Computed values

Within HISS, H at an interstitial site paired with B on a lattice site in carbon (C) (Fd-3m) (net spin 0 μB at charge 0 and 1 μB at charge -1) (remark: the pair isn't bound at some charges; one vibration describes it poorly; such barriers missed their lab check, and real ones can be far lower) is found to have a classical electron trapping barrier from configuration-coordinate potential energy curves, defect charge 0 before capture of 2.00 eV.

Within HSE06 on r2SCAN+rVV10 geometries, α-PbO2-type TiO2 with 1 Ga for Ti and 1 Sb for Ti in 16 formula units (lowest arrangement found, stress-free, space group P1) (remark: not checked against measurements; the α-PbO2-type cell's phonons weren't tested) is found to have a theoretical energy gap of 4.06 eV.

Within RPBE on rescaled r2SCAN geometries, the complex of an interstitial O atom and a substitutional P_Mo defect in molybdenum (Mo) (Im-3m) (108-site supercell, 1.81 Å apart, sharing no host neighbours, O beside 5 Mo) (remark: not checked against measurements; the interaction reaches far, so further shells and periodic images may matter) is found to have an E_bind (> 0 attractive, < 0 repulsive) of 0.746 eV.

A C atom (in C2H5Al; bonded to 2 H, C and Al) of reacted AlEt3 (split into C2H5Al (on Pt) and 2 × C2H5 (on Pt)) on adsorbate-free Pt(111) (coverage 0.94 per nm²) was studied in r2SCAN ΔSCF on r2SCAN+rVV10 geometries (remark: its lab check passed, but had no case like this; other products may be lower), where its C 1s binding energy (referenced to the Fermi level, calibrated to one measured line) equals 283.32 eV.

The reaction O-In(NMe2)2* + NH3 → O-In(NH2)(NMe2)* + HNMe2 (co-reactant's ligand exchange; following O-H* + In(NMe2)3 → O-In(NMe2)2* + HNMe2; the grafted In is bonded to one O and one OH of the surface) on α-cristobalite SiO2(101) surface with 4.9 single silanol groups/nm² (1.63 nm² cell) was studied in r2SCAN+rVV10 (remark: not checked against measurements; the starting surface has a lower form), where its ΔE_ads of the pre-reaction complex (negative when bound) equals -0.89 eV, its reaction energy with reactants and products at infinite separation equals 0.72 eV, its energy of the separated products relative to the separated reactants for the best site identified equals -0.01 eV, its ΔE (separated reactants → adsorbed products, before desorption) equals -0.58 eV and its ΔE for desorption of the volatile product equals 1.30 eV.

Within HSE06 hybrid DFT, Ag on a lattice site in diamond-cubic germanium (Fd-3m) (at the measured lattice, charge -2, spin 1/2, about Cs symmetry, nucleus: Ag with 4 Ge at 2.43 to 2.48 Å, part of the defect, 2.48 Å from the atom with the most spin) (remark: transition-metal guests' couplings missed their lab check; probably depends on the cell's size; sensitive to the k-mesh; rough, as it's sensitive to the k-mesh; the orbital term is left out, and may be large) is found to have a principal ¹⁰⁷Ag hyperfine coupling constant of smallest magnitude of -14.7 MHz, a principal ¹⁰⁷Ag hyperfine coupling constant of intermediate magnitude of 24.5 MHz, a principal ¹⁰⁷Ag hyperfine coupling constant of largest magnitude of 29.7 MHz and a core-polarization part of the isotropic ¹⁰⁷Ag hyperfine coupling of 2.29 MHz.

Vacancy-mediated migration of Sb in rhodium aluminide (RhAl) (Pm-3m) (starting from Sb on Rh's site and a vacancy of Rh, whose lowest pair has Sb moved to Al's site, rich limits set by the pure elements or spontaneous vacancies, ignoring other compounds) was studied in PBEsol on r2SCAN geometries (remark: the same calculation in r2SCAN missed its lab check; may not be converged with the cell's size; an upper bound; diffusion in real samples may be far faster), where its activation energy of diffusion with equilibrium vacancies, Rh-rich equals 5.00 eV and its activation energy of diffusion with equilibrium vacancies, Al-rich equals 3.07 eV.

Pd incorporated on the Ti sublattice in tetragonal strontium titanate (net spin 0 μB at charge 0 and 1 μB at charge -1) was studied in DD-r2SCAN (remark: depends on the cell's size; may include a distortion of the host itself; such values missed their lab check), where its vertical luminescence energy for conduction-band electron capture, initial defect charge 0 equals 0.10 eV, its vertical optical transition energy for electron ionization at q = -1 equals 2.54 eV, its vertical luminescence energy for valence-band hole capture, initial defect charge -1 equals 1.21 eV and its E_opt (vertical), hole photoionization to the valence band from charge 0 equals 3.66 eV.

Within ωB97M-V/SMD//B3LYP-D4, the aqueous cleavage of the Si-O bond of SiF-O at a corner of the cage Si4O6, whose other corners bear H (a cluster model of SiO2) by F⁻ (3 further explicit waters, etchant at 1 mol/L, associative path) (remark: this method missed its lab check) is found to have a ΔG‡ at 25 °C (maximum rise in G from the reactants or any prior minimum) of 36.1 kJ mol⁻¹, a decadic logarithm of the Eyring–Polanyi rate per bond in s⁻¹ at 25 °C with etchant at 1 mol dm⁻³ of 6.5 and a log10 of the dilute-limit bimolecular TST rate constant per bond in M⁻¹ s⁻¹ at 25 °C of 6.5.

a parallel-aligned van der Waals bilayer of MoSi2N4 with an AbBcBbA bottom layer and a BcCaCcB top layer (at +4% biaxial strain, sites lettered from the bottom, anions in capitals) was studied in HSE06-D3(BJ) on r2SCAN+rVV10 geometries (remark: not checked against measurements), where its potential step ΔV (upper minus lower vacuum) equals 194.9 mV.

CH3CH2CH2C adsorbed on Al-terminated Ni2Al3(10-11) was studied in rev-vdW-DF2, where its total net Bader charge summed over the adsorbate atoms equals -2.27 e, its Δφ on adsorption at 1.21 nm² per adsorbate equals -0.19 eV and its highest unscaled harmonic adsorbate frequency ω_max equals 3010 cm-1.

tetragonal P42/nmc ZrO2 with Sr and W substituting 6.25% and 6.25% of the cations, respectively (stress-free, one quasi-random Zr28Sr2W2O64 cell) was studied in r2SCAN+rVV10 (remark: not checked against measurements), where its short lattice constant of the pseudocubic cell equals 5.111 Å, its middle pseudocubic lattice parameter equals 5.128 Å and its longest pseudocubic lattice constant equals 5.239 Å.

Within optB88-vdW//rev-vdW-DF2, AlH3(N(CH3)3) adsorbed on Al-terminated θ-CuAl2(001) precovered with 6.2 I per nm² (1.46 nm² cell) (remark: the same calculation in rev-vdW-DF2 missed its lab check on clean surfaces; the layer rearranges into a higher form than its reference, and a lower one may exist) is found to have an adsorbate binding energy (negative = attractive) of -1.00 eV and a shift in adsorption energy vs. the clean surface (positive if weaker) of 0.72 eV.

The recoil ejection of SiF2 from the surface of reconstructed NH2- and NH-terminated amorphous Si3N4 surface with 6.9 HF/nm² added (kick along the outward normal to the group SiF2 as a whole, which has 2 Si-N bonds to the surface and whose Si lies 3.41 Å below the highest atom, 1.16 nm² cell at 0 K, one trajectory after a recoil of 14.59 eV) was studied in r2SCAN molecular dynamics (remark: a learned potential made the glass), where its potential energy change at 158.86 fs equals 10.01 eV and its potential energy change at 209.94 fs equals 10.10 eV.

Cl on O's site next to interstitial F in monoclinic ZrO2 (P21/c) (charge -1, spin 1/2, on the O site with 3 Zr at a mean 2.09 Å, about C1 symmetry, nucleus: Zr with 7 O at 2.06 to 2.28 Å, 3.16 Å from the atom with the most spin) was studied in DD-PBE0 on HSE06 geometries (remark: hardly checked against measurements for such a metal; the orbital term is left out, and may be large; the isotropic part lacks core polarization), where its ⁹¹Zr dipolar hyperfine term T (A∥ = a_iso + 2T) equals -5.23 MHz.

La incorporated on the Al sublattice paired with La incorporated on the Al sublattice in alpha-alumina (R-3c) (charge 0, atom: O with 2 Al at 1.79 to 1.92 Å and 2 La at 2.14 to 2.39 Å, 2.1 Å from the defect) was studied in r2SCAN ΔSCF (remark: such values missed their lab check), where its O 1s core-level binding energy shift from the defect-free crystal equals -1.18 eV, its initial-state contribution to the O 1s core-level shift relative to the perfect crystal equals -0.78 eV and its final-state contribution to the O 1s core-level shift relative to the perfect crystal equals -0.40 eV.